{"formula": "(101)-oriented α-cristobalite SiO2 with a single-silanol surface concentration of 4.9 × 10¹⁴ cm⁻²", "case": "C atom (in C2H5Cl3Mo; bonded to 3 H and C) of the adsorbed product of the step O-MoCl4* + BEt3 → O-MoEtCl3* + BEt2Cl (earlier: MoCl5 binds at O-H and loses Cl as HCl), adsorbed at an areal density of 0.61/nm²", "xc": "r²SCAN ΔSCF on r²SCAN+rVV10 geometries", "remark": "its lab check passed, but had no case like this; the product may have lower forms", "C 1s BE (vs. E_vac of the adsorbate-free surface, one-point calibration to experiment) [eV]": 290.54}